The (001) surface of AgAl (Pmmn) (14.2 Å film) was studied in DFT-r2SCAN (remark: doubtful), where its density of states within about 0.2 eV of the Fermi level equals 0.357 states/eV per atom. zirconium titanium telluride (ZrTiTe₄) (P2/m) was studied in r²SCAN+SOC, where its density of states within about 0.4 eV of the Fermi level equals 0.403 states/eV per atom. Within vdW-DF-C09, the neutral lithium interstitial in lutetium fluoride (Pm3̄m) (lutetium-rich, 32 atoms/cell) (remark: doubtful: it includes the strain energy of another functional's geometry) is found to have a defect formation energy of 0.77 eV. The (110) surface of TaMo intermetallic (Pmmm) (thickness t = 11.7 Å) was studied in DFT-r2SCAN, where its work function equals 4.00 eV. The (001) surface of Pd₄Ag intermetallic (Immm) (thickness t = 6.9 Å) was studied in HISS, where its density of states within about 0.2 eV of the Fermi level equals 0.653 states/eV per atom. Within DFT-r2SCAN, the (001) surface of AuSn intermetallic (Pnma) (thickness t = 5.6 Å) is found to have a calculated band gap of 0.00 eV. When bulk AuSn (B8_1, P63/mmc) is measured, the band gap is 0 eV (a metal, no gap). Within DFT-PBEsol, the (100) surface of indium gallium arsenide (In₄GaAs₅) (I4̄m2) (thickness t = 6.4 Å) is found to have an ionization energy of 4.87 eV. Within HSE03, nickel titanium silicide (Ni₄TiSi₃) (Cmm2) is found to have a density of states within about 0.4 eV of the Fermi level of 0.316 states/eV per atom.